Calculated properties

When the reaction SiH2I2* → SiHI2* + H* on Si-terminated ZrSi2(021) (axes c < a < b) is calculated with optB88-vdW//rev-vdW-DF2 (remark: the same calculation in rev-vdW-DF2 missed its lab check; no saddle, as the path falls straight to the products; further bonds break past the saddle), the activation energy along the proposed path, from the adsorbed reactant is 0.13 eV and the E_max of the proposed path vs. gas-phase reactant is -0.60 eV.
We ran RPBE//rev-vdW-DF2 on CO* dissociation to C* and O* on the Al/Sc termination of Al3Sc(111) (remark: no saddle, as the path falls straight to the products) and found that its activation energy along the proposed path, from the adsorbed reactant is 0.97 eV and its E_max of the proposed path vs. gas-phase reactant is 0.18 eV.
We ran r2SCAN+rVV10//rev-vdW-DF2 on Al(CH3)3Cl* → Al(CH3)3* + Cl* on Mo(111) (remark: the same calculation in rev-vdW-DF2 missed its lab check; no saddle, as the path falls straight to the products) and found that its activation energy along the proposed path, from the adsorbed reactant is 0.06 eV.
When the reaction Rh(cyclo[C(CH2)CHCHCHCH])(chd)* → Rh(chd)* + cyclo[C(CH2)CHCHCHCH]* on Rh(211) (chd: 1,3-cyclohexadiene) is calculated with RPBE//rev-vdW-DF2 (remark: a bond is so stretched that an adsorbate may be little more than its pieces; no saddle, as the path falls straight to the products; the top lies below the separated reactants or products), the activation energy along the proposed path, from the adsorbed reactant is -0.08 eV.
When the reaction SiClI2* → SiClI* + I* on Si-terminated TiSi(210) (axes b < c < a) is calculated with RPBE//rev-vdW-DF2 (remark: no saddle, as the path falls straight to the products), the activation energy along the proposed path, from the adsorbed reactant is 0.08 eV.
We ran rev-vdW-DF2 on the reaction SiH2I2* → SiHI2* + H* on Co/Si-terminated CoSi2(110) (remark: this method missed its lab check; it probably has a faster way to split; no saddle was found on the path) and found that its activation energy along the proposed path, from the adsorbed reactant is 0.21 eV and its E_max of the proposed path vs. gas-phase reactant is -0.76 eV.
We ran r2SCAN+rVV10//rev-vdW-DF2 on Ni(CO)* dissociation to Ni* + CO* over Si-terminated NiSi2(111) (remark: the same calculation in rev-vdW-DF2 missed its lab check; no saddle was found on the path) and found that its activation energy along the proposed path, from the adsorbed reactant is 1.49 eV.
We ran optB88-vdW//rev-vdW-DF2 on SiHF* dissociation to SiF* + H* over the hexagonal MoSi2(10-11) surface with Si termination (remark: the same calculation in rev-vdW-DF2 missed its lab check; an earlier saddle may be higher; no saddle was found on the path) and found that its activation energy along the proposed path, from the adsorbed reactant is 0.22 eV.
When O3* → O2* + O* on Ru(10-15) is calculated with optB88-vdW//rev-vdW-DF2 (remark: the same calculation in rev-vdW-DF2 missed its lab check; it probably has a faster way to split; no saddle, as the path falls straight to the products; further bonds break past the saddle), the activation energy along the proposed path, from the adsorbed reactant is 0.18 eV and the E_max of the proposed path vs. gas-phase reactant is -3.90 eV.
When the reaction RuH(PF3)4* → RuH(PF3)3* + PF3* on Ru/Si-terminated CsCl-type RuSi(110) is calculated with RPBE//rev-vdW-DF2 (remark: no saddle was found on the path), the activation energy along the proposed path, from the adsorbed reactant is 0.28 eV.
When loss of one I atom from adsorbed Al(CH3)2I to the surface, forming Al(CH3)2* and I*, on Al-terminated Al3Ti(110) is calculated with r2SCAN+rVV10//rev-vdW-DF2 (remark: the same calculation in rev-vdW-DF2 missed its lab check; an adsorbate has partly split; no saddle, as the path falls straight to the products; further bonds break past the saddle; the top lies below the separated reactants or products), the activation energy along the proposed path, from the adsorbed reactant is -0.11 eV.
When Cl atom transfer from adsorbed AlClI3 to the Al-terminated θ-CuAl2(001) surface, leaving AlI3* is calculated with RPBE//rev-vdW-DF2 (remark: an adsorbate has partly split; no saddle was found on the path), the activation energy along the proposed path, from the adsorbed reactant is 0.11 eV.